Simulation summary

- rhombohedral CuIn4MnSe8 [R3m, no. 160]: r2SCAN+rVV10 density of states within about 0.4 eV of the Fermi level 0.189 states/eV per atom, spin polarisation near the Fermi level 75.73 %, largest spin moment on one atom 4.205 μB
- tetragonal V2PdAuNi8 [P-4m2, no. 115]: MVS density of states within about 0.4 eV of the Fermi level 0.975 states/eV per atom
- trigonal HfSn3S6Te2 [P3m1, no. 156]: rev-vdW-DF2 density of states within about 0.4 eV of the Fermi level 0.248 states/eV per atom
- tetragonal Fe3Pt2Pd [P4/mmm, no. 123], spins 120° spiral: DFT (LDA) density of states within about 0.4 eV of the Fermi level 1.410 states/eV per atom, largest spin moment on one atom 2.700 μB, energy relative to the parallel start 168.2 meV per Fe atom